DFT results

At the HSE06 level, V_O–Cl complex near the a-HfO2/a-SiO2 interface (5.5 Å into the amorphous HfO2 from interface 1) (remark: one site in one model; a lower structure may be missing; not checked against measurements) shows a Cl binding energy at fixed charge state q = +2 (free-atom reference, positive = bound) of 0.81 eV and a Cl binding energy with EF at midgap of a-HfO2 (free-atom reference, positive = bound) of 3.10 eV.